DFT results

We ran RPBE + dilute-defect thermodynamics on CuAl (C2/m) (0.2 at.% excess Al, monoclinic angle β = 125°) (remark: the same calculation in r2SCAN missed its lab check on diffusion in compounds) and found that its effective activation energy at 300 °C of diffusion by the Al vacancy, formation plus migration (along b) is 1.71 eV, its effective activation energy at 300 °C of diffusion by the Cu vacancy, formation plus migration (along b) is 1.23 eV, its effective activation energy at 300 °C of diffusion by the Al interstitial, formation plus migration (along b) is 1.29 eV and its effective activation energy at 300 °C of diffusion by the Cu interstitial, formation plus migration (along b) is 1.85 eV.
When Al4Ca (I4/mmm) (0.2 at.% excess Al) is calculated with RPBE + dilute-defect thermodynamics (remark: the same calculation in r2SCAN missed its lab check on diffusion in compounds), the effective activation energy at 300 °C of diffusion by the Al vacancy, formation plus migration (in the basal plane) is 0.82 eV, the effective activation energy at 300 °C of diffusion by the Ca antisite-vacancy pair, formation plus migration (in the basal plane) is 4.08 eV and the effective activation energy at 300 °C of diffusion by the Al interstitial, formation plus migration (in the basal plane) is 1.99 eV.